DFT results

B diffusion along the Σ11 (113)[1-10] symmetric tilt grain boundary in bcc Mo
functional: PBEsol
remark: the same calculation in r2SCAN missed its lab check
ΔE for moving the solute from its most stable bulk Mo site to the segregation site (negative = downhill): -3.74 eV